Crystal; Space group; System; Functional; Ionisation energy [eV]
thenardite (disodium sulfate); -; (010)-oriented surface, 7.3 Å film; PBEsol; 6.34
Mg2Te5Zn3(010) surface; R3m; 6.6 Å film; PBE+D3; 5.44
cadmium metagermanate(11-20) surface; R-3c; 7.9 Å film; rev-vdW-DF2; 6.75
MgTa2O6; P42/mnm; (100) surface, 9.5 Å film; PBEsol; 8.12